Calculated properties

BiGaO3 (Pcca), p-type conduction; HSE06 with spin–orbit coupling; max. power factor/τ (T = 300 K): 14 ×10¹⁰ W/(m K² s); max. power factor/τ (T = 600 K): 31 ×10¹⁰ W/(m K² s); max. power factor/τ (T = 900 K): 41 ×10¹⁰ W/(m K² s)
Cr3GaMn2S8 (R-3m), temperature: 600 K; r2SCAN; median phonon MFP for thermal transport: 61 nm; median v_g of heat-carrying phonons: 3.2 km/s; thermal-conductivity-weighted median phonon lifetime: 16 ps
Ba(AsF6)2 (P1); r2SCAN+rVV10 and r2SCAN; longitudinal piezoelectric e constant maximised over direction: 0.13 C/m²; unsigned hydrostatic piezo coefficient d_h: 1.2 pC/N; largest squared thickness coupling factor: 0.9 %; largest effective transverse piezoelectric coefficient of a clamped film: 0.14 C/m²; energy harvesting figure of merit in the optimum orientation: 0.44 GPa
omega-Zr (P6/mmm); r2SCAN; average on-site force constant of Zr: 104 N/m